Computed values

Task: estimate the r2SCAN+D3(BJ) result for ZrSnTi2Te8 (C2/m, no. 12) (remark: doubtful: the cell and its end members may not have kept one structure).
Answer: ΔE_mix vs. P2/m ZrTiTe4 and P2/m SnTiTe4 20.49 meV atom⁻¹